Relaxed structures from a DFT study of interstitial Zr at the 30° Shockley partial in Si (Fd-3m)

They can include metastable forms and reference structures, such as a clean host or a free molecule. Learned potentials proposed many of the starting structures, and made any amorphous part.

The defect in the perfect supercell (Si576Zr, charge -2), relaxed in r2SCAN:
577
Lattice="20.0042 -18.8602 0 20.0042 18.8602 0 0 0 15.3993" pbc="T T T"
Si 20.01 -16.499 0.002
Si 22.231 -15.713 0.002
Si 15.56 -13.36 0.001
Si 22.232 -13.356 0.001
Si 17.783 -12.573 0.001
Si 24.454 -12.571 0.001
Si 11.113 -10.217 0.001
Si 17.782 -10.216 0
Si 24.443 -10.212 0.007
Si 13.336 -9.431 0.001
Si 20.005 -9.43 0
Si 26.66 -9.417 0.023
Si 13.336 -7.074 0.001
Si 20.006 -7.072 0
Si 26.67 -7.062 0.007
Si 8.89 -6.288 0.002
Si 15.559 -6.288 0
Si 22.229 -6.286 0
Si 28.891 -6.281 0.011
Si 8.891 -3.93 0.001
Si 15.559 -3.931 0
Si 22.227 -3.928 0
Si 28.886 -3.927 0.007
Si 35.579 -3.923 0.003
Si 4.444 -3.146 0.002
Si 11.113 -3.145 0.001
Si 17.782 -3.146 0
Si 24.45 -3.143 0
Si 31.103 -3.132 0.023
Si 4.444 -0.79 0.001
Si 11.113 -0.788 0
Si 17.78 -0.789 0
Si 24.448 -0.786 -0.001
Si 31.113 -0.777 0.007
Si 37.794 -0.779 0.001
Si 0.005 0.006 0.001
Si 6.665 -0.005 0.001
Si 13.336 -0.002 0
Si 20.003 0 0
Si 26.671 0 -0.001
Si 33.341 -0.001 0.002
Si 6.666 2.349 0
Si 20.001 2.358 -0.001
Si 26.67 2.358 -0.001
Si 33.34 2.357 0.001
Si 8.886 3.132 0
Si 15.559 3.135 0.001
Si 22.224 3.145 -0.001
Si 28.892 3.145 0
Si 35.564 3.143 0.001
Si 8.891 5.485 0.002
Si 22.224 5.504 -0.001
Si 28.893 5.502 0
Si 24.447 6.289 0
Si 31.117 6.286 0.001
Si 11.077 8.592 0.048
Si 24.45 8.647 0.001
Si 20.012 9.432 0.004
Si 26.672 9.431 0.002
Si 20.006 11.79 0.001
Si 26.672 11.788 0.002
Si 15.583 12.587 0
Si 22.227 12.573 0.002
Si 22.227 14.93 0.001
Si 17.791 15.727 0.002
Si 13.405 9.391 0.116
Si 13.378 11.844 0.053
Si 18.894 -15.717 1.926
Si 18.895 -13.36 1.926
Si 25.567 -13.357 1.926
Si 14.447 -12.574 1.926
Si 21.117 -12.573 1.926
Si 14.448 -10.217 1.925
Si 21.111 -10.215 1.927
Si 27.782 -10.212 1.935
Si 10.003 -9.431 1.926
Si 16.67 -9.431 1.925
Si 23.331 -9.428 1.929
Si 29.999 -9.423 1.933
Si 10.003 -7.073 1.926
Si 16.671 -7.074 1.924
Si 23.334 -7.07 1.929
Si 30.006 -7.07 1.927
Si 12.225 -6.288 1.925
Si 18.893 -6.289 1.925
Si 25.554 -6.284 1.929
Si 32.222 -6.277 1.935
Si 5.558 -3.93 1.927
Si 12.226 -3.931 1.925
Si 18.893 -3.932 1.925
Si 25.558 -3.926 1.928
Si 32.225 -3.925 1.936
Si 7.779 -3.145 1.927
Si 14.448 -3.146 1.926
Si 21.115 -3.144 1.925
Si 27.779 -3.136 1.929
Si 34.452 -3.147 1.924
Si 1.115 -0.784 1.926
Si 7.78 -0.789 1.926
Si 14.447 -0.789 1.924
Si 21.114 -0.786 1.924
Si 27.779 -0.781 1.929
Si 34.452 -0.79 1.926
Si 3.336 0.002 1.926
Si 10.002 -0.004 1.926
Si 16.67 -0.005 1.927
Si 23.337 0.001 1.924
Si 30.001 0.008 1.929
Si 36.675 -0.001 1.925
Si 3.338 2.359 1.926
Si 10.001 2.351 1.924
Si 16.669 2.351 1.925
Si 23.335 2.359 1.923
Si 30.003 2.363 1.927
Si 36.675 2.356 1.926
Si 5.56 3.145 1.925
Si 12.224 3.134 1.927
Si 18.889 3.145 1.923
Si 25.559 3.146 1.924
Si 32.228 3.144 1.926
Si 12.217 5.488 1.922
Si 18.888 5.504 1.92
Si 25.559 5.503 1.924
Si 32.229 5.501 1.926
Si 7.784 6.29 1.923
Si 14.443 6.259 1.921
Si 21.112 6.29 1.924
Si 27.782 6.289 1.925
Si 21.121 8.648 1.927
Si 27.785 8.646 1.926
Si 16.694 9.443 1.922
Si 23.342 9.432 1.929
Si 16.682 11.799 1.925
Si 23.34 11.789 1.927
Si 18.903 12.577 1.93
Si 25.562 12.573 1.927
Si 18.899 14.934 1.926
Si 21.119 15.719 1.927
Si 14.487 8.615 1.993
Si 24.451 -12.571 3.85
Si 13.337 -7.074 3.85
Si 26.671 -7.07 3.85
Si 15.559 -6.29 3.85
Si 28.896 -6.286 3.846
Si 15.559 -3.934 3.849
Si 28.892 -3.927 3.85
Si 17.781 -0.792 3.849
Si 24.447 -0.783 3.85
Si 20.002 0.001 3.849
Si 33.339 -0.001 3.85
Si 6.67 2.358 3.85
Si 20.002 2.359 3.848
Si 8.892 3.143 3.849
Si 22.224 3.146 3.849
Si 8.89 5.501 3.85
Si 22.224 5.503 3.848
Si 11.111 6.289 3.845
Si 17.778 6.289 3.847
Si 24.448 6.29 3.85
Si 15.556 12.576 3.846
Si 20.006 -16.503 3.851
Si 22.229 -15.716 3.851
Si 15.559 -13.36 3.851
Si 22.229 -13.358 3.85
Si 17.782 -12.574 3.851
Si 11.115 -10.216 3.85
Si 17.779 -10.217 3.85
Si 24.444 -10.213 3.852
Si 13.336 -9.431 3.85
Si 19.998 -9.431 3.851
Si 26.664 -9.428 3.852
Si 20 -7.074 3.851
Si 8.894 -6.288 3.851
Si 22.221 -6.287 3.852
Si 8.893 -3.93 3.851
Si 22.224 -3.929 3.851
Si 35.563 -3.928 3.85
Si 4.448 -3.143 3.852
Si 11.115 -3.146 3.851
Si 17.782 -3.148 3.85
Si 24.446 -3.141 3.851
Si 31.113 -3.134 3.853
Si 4.448 -0.786 3.851
Si 11.115 -0.789 3.85
Si 31.113 -0.779 3.853
Si 37.787 -0.787 3.85
Si 0.001 0 3.851
Si 6.67 0 3.851
Si 13.338 -0.006 3.852
Si 26.669 0.007 3.851
Si 13.335 2.35 3.85
Si 26.668 2.363 3.851
Si 33.34 2.356 3.85
Si 15.559 3.136 3.851
Si 28.891 3.15 3.851
Si 35.562 3.143 3.851
Si 15.558 5.492 3.851
Si 28.893 5.505 3.851
Si 31.117 6.287 3.851
Si 11.102 8.648 3.85
Si 17.789 8.648 3.852
Si 24.454 8.647 3.851
Si 13.32 9.442 3.864
Si 20.011 9.433 3.853
Si 26.676 9.431 3.852
Si 13.33 11.798 3.852
Si 20.011 11.791 3.853
Si 26.676 11.789 3.851
Si 22.232 12.574 3.854
Si 22.23 14.932 3.852
Si 17.782 15.716 3.85
Si 18.893 -15.718 5.775
Si 18.894 -13.36 5.775
Si 25.563 -13.357 5.774
Si 14.447 -12.574 5.776
Si 21.116 -12.573 5.775
Si 14.446 -10.217 5.776
Si 21.11 -10.216 5.775
Si 27.778 -10.211 5.774
Si 10.005 -9.431 5.776
Si 16.668 -9.432 5.775
Si 23.329 -9.429 5.774
Si 30.001 -9.428 5.772
Si 10.004 -7.074 5.776
Si 16.668 -7.075 5.775
Si 23.336 -7.071 5.774
Si 30.003 -7.07 5.773
Si 12.227 -6.29 5.776
Si 18.888 -6.29 5.775
Si 25.559 -6.286 5.773
Si 32.225 -6.282 5.773
Si 5.561 -3.929 5.776
Si 12.227 -3.933 5.775
Si 18.891 -3.933 5.774
Si 25.559 -3.928 5.773
Si 32.223 -3.925 5.774
Si 14.45 -3.15 5.775
Si 7.782 -3.144 5.776
Si 21.112 -3.143 5.774
Si 27.782 -3.141 5.773
Si 34.449 -3.144 5.775
Si 1.113 -0.786 5.776
Si 7.782 -0.786 5.775
Si 14.449 -0.795 5.774
Si 21.113 -0.785 5.774
Si 27.78 -0.783 5.774
Si 34.45 -0.787 5.775
Si 3.336 0 5.776
Si 10.004 -0.001 5.775
Si 16.671 -0.008 5.774
Si 23.335 0.004 5.774
Si 30.001 0.009 5.774
Si 36.674 -0.002 5.775
Si 16.671 2.349 5.773
Si 3.337 2.358 5.775
Si 10.002 2.357 5.774
Si 23.335 2.361 5.774
Si 30.002 2.364 5.775
Si 36.675 2.356 5.775
Si 5.559 3.145 5.775
Si 12.224 3.143 5.773
Si 18.891 3.144 5.774
Si 25.557 3.15 5.775
Si 32.227 3.143 5.775
Si 12.219 5.503 5.773
Si 18.889 5.504 5.774
Si 25.558 5.506 5.775
Si 32.229 5.5 5.775
Si 7.78 6.29 5.774
Si 14.442 6.287 5.772
Si 21.114 6.289 5.774
Si 27.781 6.291 5.775
Si 14.443 8.648 5.774
Si 21.122 8.647 5.775
Si 27.787 8.647 5.776
Si 16.668 9.436 5.774
Si 23.345 9.432 5.775
Si 16.666 11.794 5.775
Si 23.346 11.79 5.776
Si 18.893 12.575 5.775
Si 25.567 12.574 5.776
Si 18.894 14.932 5.776
Si 21.117 15.716 5.776
Si 20.006 -16.503 7.7
Si 22.228 -15.716 7.7
Si 15.559 -13.361 7.7
Si 22.229 -13.359 7.7
Si 17.782 -12.574 7.7
Si 24.451 -12.571 7.699
Si 11.115 -10.216 7.702
Si 17.779 -10.217 7.7
Si 24.443 -10.213 7.695
Si 13.336 -9.432 7.702
Si 19.999 -9.431 7.699
Si 26.662 -9.429 7.695
Si 13.337 -7.075 7.702
Si 20 -7.074 7.698
Si 26.67 -7.07 7.697
Si 8.893 -6.288 7.701
Si 15.559 -6.29 7.701
Si 22.221 -6.287 7.697
Si 28.894 -6.287 7.699
Si 8.893 -3.931 7.701
Si 15.559 -3.934 7.701
Si 22.224 -3.929 7.698
Si 28.892 -3.928 7.697
Si 35.562 -3.928 7.699
Si 4.447 -3.144 7.7
Si 11.116 -3.146 7.7
Si 17.782 -3.148 7.699
Si 24.446 -3.141 7.697
Si 31.113 -3.135 7.696
Si 4.448 -0.786 7.701
Si 11.115 -0.789 7.699
Si 17.782 -0.792 7.699
Si 24.447 -0.783 7.697
Si 31.113 -0.78 7.696
Si 37.787 -0.787 7.7
Si 0.001 0 7.701
Si 6.67 0 7.701
Si 13.338 -0.006 7.697
Si 20.003 0 7.699
Si 26.669 0.006 7.697
Si 33.339 -0.001 7.7
Si 6.67 2.357 7.7
Si 13.336 2.35 7.696
Si 20.002 2.359 7.699
Si 26.668 2.362 7.698
Si 33.339 2.356 7.7
Si 8.892 3.143 7.7
Si 15.559 3.136 7.696
Si 22.224 3.146 7.7
Si 28.89 3.15 7.699
Si 35.562 3.142 7.7
Si 8.89 5.501 7.698
Si 15.557 5.492 7.694
Si 22.224 5.504 7.7
Si 28.892 5.505 7.7
Si 11.111 6.289 7.701
Si 17.778 6.289 7.7
Si 24.447 6.29 7.701
Si 31.117 6.287 7.7
Si 11.102 8.647 7.694
Si 17.788 8.649 7.696
Si 24.454 8.647 7.701
Si 13.319 9.442 7.684
Si 20.01 9.433 7.697
Si 26.676 9.432 7.7
Si 13.329 11.798 7.695
Si 20.01 11.791 7.698
Si 26.676 11.789 7.702
Si 15.555 12.575 7.703
Si 22.232 12.574 7.698
Si 22.23 14.932 7.7
Si 17.782 15.716 7.701
Si 18.894 -15.717 9.626
Si 18.894 -13.36 9.625
Si 25.567 -13.357 9.623
Si 14.447 -12.574 9.626
Si 21.116 -12.573 9.625
Si 14.448 -10.217 9.626
Si 21.111 -10.216 9.623
Si 27.78 -10.213 9.611
Si 10.003 -9.431 9.626
Si 16.67 -9.432 9.626
Si 23.331 -9.429 9.619
Si 29.996 -9.425 9.61
Si 10.003 -7.073 9.627
Si 16.671 -7.075 9.626
Si 23.333 -7.071 9.619
Si 30.004 -7.071 9.619
Si 12.225 -6.289 9.626
Si 18.893 -6.289 9.625
Si 25.553 -6.284 9.618
Si 32.221 -6.281 9.612
Si 5.557 -3.93 9.626
Si 12.226 -3.932 9.626
Si 18.893 -3.932 9.624
Si 25.557 -3.927 9.619
Si 32.225 -3.927 9.613
Si 7.779 -3.146 9.626
Si 14.448 -3.146 9.624
Si 21.115 -3.144 9.624
Si 27.778 -3.137 9.619
Si 34.451 -3.148 9.626
Si 1.115 -0.784 9.626
Si 7.78 -0.789 9.626
Si 14.447 -0.789 9.624
Si 21.114 -0.786 9.623
Si 27.779 -0.781 9.62
Si 34.451 -0.79 9.624
Si 3.336 0.001 9.626
Si 10.002 -0.004 9.624
Si 16.671 -0.005 9.621
Si 23.337 0.001 9.624
Si 30.001 0.008 9.619
Si 36.675 -0.001 9.625
Si 3.337 2.359 9.625
Si 10.002 2.351 9.624
Si 16.669 2.351 9.622
Si 23.335 2.359 9.624
Si 30.002 2.363 9.623
Si 36.675 2.356 9.625
Si 5.559 3.144 9.625
Si 12.225 3.133 9.619
Si 18.89 3.145 9.624
Si 25.558 3.145 9.625
Si 32.228 3.143 9.625
Si 12.218 5.487 9.623
Si 18.888 5.504 9.627
Si 25.558 5.503 9.625
Si 32.229 5.5 9.626
Si 7.784 6.289 9.625
Si 14.444 6.259 9.624
Si 21.112 6.29 9.625
Si 27.781 6.289 9.626
Si 14.489 8.615 9.553
Si 21.12 8.648 9.624
Si 27.784 8.646 9.626
Si 16.695 9.444 9.627
Si 23.341 9.432 9.623
Si 16.679 11.8 9.626
Si 23.339 11.789 9.626
Si 18.901 12.577 9.622
Si 25.561 12.573 9.625
Si 18.898 14.935 9.626
Si 21.119 15.719 9.625
Si 13.398 9.38 11.43
Si 22.231 -13.357 11.549
Si 24.454 -12.572 11.548
Si 24.442 -10.213 11.541
Si 26.659 -9.419 11.525
Si 20.006 -7.073 11.55
Si 26.669 -7.063 11.539
Si 22.228 -6.286 11.549
Si 28.889 -6.284 11.534
Si 15.559 -3.931 11.55
Si 22.227 -3.929 11.548
Si 28.885 -3.929 11.54
Si 35.578 -3.923 11.547
Si 17.782 -3.146 11.549
Si 24.45 -3.143 11.548
Si 31.102 -3.134 11.524
Si 17.781 -0.789 11.548
Si 24.448 -0.786 11.548
Si 31.112 -0.778 11.542
Si 37.793 -0.78 11.55
Si 13.336 -0.002 11.548
Si 20.003 0 11.548
Si 26.671 0 11.549
Si 33.341 -0.002 11.548
Si 6.666 2.349 11.55
Si 13.335 2.353 11.548
Si 20.001 2.358 11.549
Si 26.669 2.358 11.549
Si 33.34 2.356 11.55
Si 8.885 3.132 11.549
Si 15.559 3.134 11.546
Si 22.224 3.145 11.549
Si 28.892 3.145 11.55
Si 8.891 5.485 11.546
Si 22.224 5.503 11.55
Si 11.11 6.262 11.548
Si 24.447 6.289 11.55
Si 11.075 8.59 11.492
Si 20.011 9.432 11.548
Si 13.374 11.84 11.497
Si 20.009 -16.499 11.55
Si 22.231 -15.714 11.55
Si 15.56 -13.36 11.55
Si 17.783 -12.574 11.55
Si 11.113 -10.216 11.551
Si 17.782 -10.216 11.551
Si 13.336 -9.431 11.551
Si 20.005 -9.43 11.55
Si 13.337 -7.074 11.551
Si 8.89 -6.288 11.551
Si 15.559 -6.288 11.55
Si 8.891 -3.931 11.551
Si 4.444 -3.146 11.55
Si 11.113 -3.145 11.55
Si 4.444 -0.79 11.551
Si 11.113 -0.789 11.55
Si 0.005 0.006 11.55
Si 6.665 -0.006 11.55
Si 35.564 3.143 11.55
Si 15.558 5.488 11.551
Si 28.893 5.502 11.551
Si 17.776 6.29 11.552
Si 31.116 6.286 11.551
Si 17.792 8.649 11.554
Si 24.449 8.646 11.55
Si 26.671 9.431 11.55
Si 20.005 11.79 11.55
Si 26.672 11.788 11.551
Si 15.58 12.586 11.552
Si 22.226 12.573 11.55
Si 22.227 14.93 11.551
Si 17.79 15.726 11.55
Si 18.898 -15.713 13.476
Si 18.897 -13.357 13.475
Si 25.558 -13.368 13.474
Si 14.447 -12.575 13.475
Si 21.12 -12.571 13.475
Si 14.448 -10.217 13.475
Si 21.119 -10.214 13.475
Si 27.695 -10.243 13.474
Si 29.868 -9.496 13.468
Si 10.001 -9.431 13.476
Si 16.67 -9.431 13.475
Si 23.341 -9.426 13.474
Si 10.002 -7.073 13.476
Si 16.671 -7.074 13.475
Si 23.344 -7.069 13.474
Si 29.951 -7.032 13.472
Si 12.224 -6.288 13.475
Si 18.893 -6.288 13.475
Si 25.567 -6.285 13.473
Si 32.246 -6.132 13.479
Si 5.556 -3.931 13.476
Si 12.225 -3.931 13.475
Si 18.893 -3.93 13.474
Si 25.56 -3.928 13.473
Si 32.225 -3.833 13.473
Si 7.778 -3.145 13.476
Si 14.448 -3.145 13.475
Si 21.116 -3.143 13.474
Si 27.784 -3.148 13.473
Si 34.478 -3.133 13.475
Si 1.113 -0.786 13.475
Si 7.779 -0.789 13.475
Si 14.447 -0.788 13.474
Si 21.114 -0.786 13.473
Si 27.782 -0.79 13.474
Si 34.46 -0.778 13.475
Si 3.334 -0.002 13.476
Si 10.001 -0.002 13.475
Si 16.67 -0.004 13.474
Si 23.337 0 13.474
Si 30.004 -0.001 13.474
Si 36.681 0.006 13.475
Si 3.334 2.355 13.476
Si 10.001 2.353 13.474
Si 16.668 2.352 13.473
Si 23.335 2.358 13.474
Si 30.004 2.357 13.475
Si 36.679 2.362 13.475
Si 5.555 3.136 13.475
Si 12.223 3.141 13.473
Si 18.889 3.144 13.474
Si 25.558 3.145 13.474
Si 32.228 3.142 13.475
Si 12.223 5.492 13.472
Si 18.89 5.502 13.473
Si 25.558 5.503 13.474
Si 32.229 5.499 13.475
Si 7.78 6.26 13.474
Si 14.444 6.268 13.471
Si 21.112 6.29 13.474
Si 27.781 6.288 13.475
Si 14.516 8.598 13.473
Si 21.119 8.648 13.475
Si 27.782 8.646 13.475
Si 16.688 9.441 13.475
Si 23.339 9.431 13.475
Zr 12.226 10.218 13.473
Si 16.678 11.793 13.475
Si 23.338 11.789 13.476
Si 18.894 12.576 13.475
Si 25.56 12.573 13.476
Si 18.896 14.933 13.475
Si 21.116 15.718 13.476
Si 13.334 2.354 15.398
Si 15.557 5.489 15.393
Si 11.109 6.263 15.395
Si 17.775 6.291 15.395
Si 17.793 8.649 15.395
